Computed values

When Ni on Si's site in 4H-SiC [P63mc] (in its lowest form at each charge) is calculated with r2SCAN (remark: not checked against measurements), the lowest principal elastic dipole moment at charge 0 (positive sign: defect expands the lattice) is -3.3 eV, the intermediate eigenvalue of the elastic dipole tensor in charge state 0 (positive for lattice expansion) is 5.0 eV and the maximum eigenvalue of the elastic dipole tensor P_ij for q = 0 (positive = expansive) is 5.2 eV. We ran r2SCAN on an interstitial B atom in m-HfO2 (lowest formation energy configuration for each q) (remark: not checked against measurements) and found that its lowest principal elastic dipole moment at charge +1 and E_F = E_v (positive sign: defect expands the lattice) is 1.8 eV, its middle of the three eigenvalues of the elastic dipole P, charge state q = +1, Fermi level pinned at the VBM, P > 0 for expansion is 8.1 eV and its largest principal elastic dipole component, q = +1, Fermi level referenced to and set at the VBM (positive sign for lattice dilation) is 9.5 eV.